Simulation summary

Calculations on nickel (100) surface, bare before adsorption, with 16.7 × 10¹⁴ H atoms/cm² adsorbed (0.96 nm² cell) with r2SCAN+rVV10 (remark: from a provisional projection) yield a mean H-Ni ICOHP (added H bonded to 4 Ni) of -1.24 eV and a mean H-Ni bond order ICOBI (added H bonded to 4 Ni) of 0.16.